{"formula": "amorphous Si3N4 surface with 4.3 NH2 nm⁻² and 4.3 NH nm⁻²", "case": "MoCl5 adsorbed, 1.16 nm² periodic slab model", "xc": "rev-vdW-DF2//r2SCAN+rVV10", "remark": "not checked against measurements; includes a surface proton's move; one patch of a glass that a learned potential made; the slab has a lower form", "molecular ΔE_ads (negative for binding) [eV]": -2.27}
{"formula": "bare Cu(111)", "case": "reaction HfCp(OMe)3 → Hf(C5H5)(OMe)2* + OMe* (HfCp(OMe)3 = (cyclopentadienyl)trimethoxohafnium), 0.88 nm² cell", "xc": "optB88-vdW//r2SCAN+rVV10", "remark": "r2SCAN+rVV10 missed its lab check on barriers; crowded by its periodic images", "barrier height measured from the adsorbed state [eV]": 0.69, "transition-state energy referenced to the reactants at infinite separation [eV]": -0.36}
{"formula": "a-In–Ga–Zn–O with cation ratio In:Ga:Zn = 2:1:1", "case": "Ga atom (bonded to 4 O; 3.13 Å from the defect) at interstitial H (charge +1; as a hydroxyl; nearest metals In at 2.6 Å, In at 2.8 Å, Ga at 2.8 Å, In at 2.9 Å and Ga at 3.1 Å)", "xc": "r2SCAN", "remark": "not checked against measurements; a learned potential made the glass; without the cell's charged background, about 0.2 eV higher per unit of positive charge; with the core hole its sign may differ", "Ga 1s BE shift (initial state only) vs. mean Ga BE of the defect-free film [eV]": 0.23, "ΔE_B(Ga 1s, initial state) with respect to the same site in the defect-free cell [eV]": 0.12}
{"formula": "InGaZnO4", "sg": "#10", "case": "interstitial hydrogen atom neighboring an oxygen interstitial, ordered-cation model, ground-state structure for each q", "xc": "r2SCAN", "remark": "the pair may not be bound; one charge would lose its carrier to a band; not checked against measurements", "(1+/2+) defect level above the top of the valence band [eV]": -0.46, "rate of change with pressure of E_T − E_V for the (+2/+1) level [meV/GPa]": -38, "rate of change with pressure of E_C − E_T for the (+2/+1) level [meV/GPa]": 58}